## Zr5CN4 [Immm], (010) surface, 6.9 Å film
HSE results
remark: doubtful
density of states within about 0.2 eV of the Fermi level: 0.178 states/eV per atom

## orthorhombic BaLaCuS3 [No. 62]
optPBE-vdW results
calculated widest gap near the Fermi level: 1.154 eV
calculated gap between filled and empty levels: 1.154 eV

## triclinic Ta3Nb3AsP5 [No. 1], neutral niobium antisite on the phosphorus site (site 2 of 5), supercell size: 48 atoms
r²SCAN results
calculated gap between filled and empty levels: 0.000 eV

## orthorhombic tantalum pentoxide [No. 63], neutral tantalum monovacancy, supercell size: 42 atoms
TPSSh results
remark: doubtful
calculated widest gap near the Fermi level: 1.762 eV
observed: undoped Ta2O5 (phase not stated): band gap 4.2 eV (300 K)

## tetragonal MgHg2Zn2Te5 (100) [No. 119], 6.7 Å thick
HSE results
electron affinity: 3.76 eV

## Tl2SeI4 [I4/mmm], (101) surface, 5.9 Å film
HSE results
mean distance to the nearest neighbour: 2.985 Å
distance between the film's outermost nuclei: 3.041 Å
shortest distance between two atoms: 2.802 Å

## tetragonal Sc5RhGa4 (101) [No. 123], 12.9 Å thick
HSE12 results
work function: 3.39 eV

## monoclinic FePdPt3 [No. 8]
HSE results
net moment: 1.03 μB per atom

## cubic SrCaSi (110) [No. 216], 7.8 Å thick
r²SCAN results
ionization potential: 3.18 eV

## tetragonal ordered BeS0.5Se0.5 [No. 122], sulfur-site antimony, 1 of 8 replaced
GGA-PBEsol results
remark: doubtful
net spin moment of the cell: 0.330 μB
largest spin moment on one atom: 0.085 μB

## Hf3Zr2C3N2 [Cm], H substituting for C (site 1 of 3), 1 in 9
HSE results
density of states within about 0.4 eV of the Fermi level: 0.181 states/eV per atom

## cubic RhIn2 (111) [No. 225], 7.2 Å thick
WC+SOC results
calculated band gap: 0.00 eV